First-principles data

MgZn$_3$O$_4$ (Cm) / r2SCAN / C$_{11}$ 199 GPa / C$_{12}$ 111 GPa / C$_{13}$ 112 GPa / C$_{22}$ 210 GPa / C$_{23}$ 119 GPa / C$_{33}$ 199 GPa